Simulation summary

| crystal | space group | case | method | calculated bandgap energy [eV] |
|---|---|---|---|---|
| HfPd<sub>6</sub>Zn | P4/mmm | +1.5% (001) biaxial strain | HISS | 0.00 |